With RPBE, we obtain for MgIn3 [Pm-3m] (remark: not checked against measurements) a spin-summed Fermi surface area of 31.1 Å⁻², an average Fermi velocity of 13.9 ×10⁵ m/s and a density of states at the Fermi level of 0.381 states/(eV atom).